Computed values

The (001) surface of Sr3Al2As4 (C2/c) (ending in half a plane of Sr over AlAs) was studied in r2SCAN+rVV10, where its average surface energy equals 0.77 J m-2, its position of filled surface states above the valence band edge equals 0.29 eV and its average isotropic surface stress (positive = tensile) equals 0.2 N/m.

Within DFT-r2SCAN, Y₃GaO(001) (Cmcm, no. 63) (terminated by Y over O and, on the other side, terminated by YGa over Y) is found to have an average surface energy of 1.29 J m-2 and an average isotropic surface stress (positive = tensile) of 1.6 N/m.